Within r2SCAN ΔSCF on r2SCAN+rVV10 geometries, a Cl atom (bonded to Mo; one of 2 alike) of intact adsorbed MoO2Cl2 on F/a-HfO2 at 6.7 F atoms nm⁻² (coverage = 0.84/nm2) (remark: not checked against measurements; one small patch, and a learned potential made the glass; the surface is metastable, as it has a lower form; at best metastable, as a reacted form is lower) is found to have an initial-state contribution to the chlorine 2p3/2 chemical shift from chlorine bonded to molybdenum in MoO2Cl2 vapour of 0.83 eV.